Mn2Pd3Au2 [C2/m] by DFT (r2SCAN) -> Mn-3d N(E_F) per eV per Mn atom 0.23, Pd-4d N(E_F) per eV per Pd atom 0.27, Au-5d N(E_F) per eV per Au atom 0.078
Ag5ZnSn [P4/mmm] by DFT (r2SCAN) -> Ag-4d N(E_F) per eV per Ag atom 0.056, Zn-3d N(E_F) per eV per Zn atom 0.006, Sn-5s N(E_F) per eV per Sn atom 0.075, Sn-5p N(E_F) per eV per Sn atom 0.74
MgAg2In2 [P-3m1] by DFT (r2SCAN) -> Ag-4d N(E_F) per eV per Ag atom 0.031, In-5s N(E_F) per eV per In atom 0.041, In-5p N(E_F) per eV per In atom 0.30
Mg2PdSn2 [C2/m] by DFT (r2SCAN) -> Pd-4d N(E_F) per eV per Pd atom 0.17, Sn-5s N(E_F) per eV per Sn atom 0.045, Sn-5p N(E_F) per eV per Sn atom 0.52
TiPtCu [I4mm] by DFT (r2SCAN) -> Ti-3d N(E_F) per eV per Ti atom 0.87, Pt-5d N(E_F) per eV per Pt atom 0.18, Cu-3d N(E_F) per eV per Cu atom 0.044
Mg4Ir7Ge6 [Im-3m] by DFT (r2SCAN) -> Ir-5d N(E_F) per eV per Ir atom 0.40, Ge-4s N(E_F) per eV per Ge atom 0.031, Ge-4p N(E_F) per eV per Ge atom 0.40
Ti3Nb3Au [P-1] by DFT (r2SCAN) -> Ti-3d N(E_F) per eV per Ti atom 1.17, Nb-4d N(E_F) per eV per Nb atom 0.87, Au-5d N(E_F) per eV per Au atom 0.13
Sc5Fe2Te2 [Cmcm] by DFT (r2SCAN) -> Sc-3d N(E_F) per eV per Sc atom 0.51, Fe-3d N(E_F) per eV per Fe atom 0.31, Te-5s N(E_F) per eV per Te atom 0.006, Te-5p N(E_F) per eV per Te atom 0.053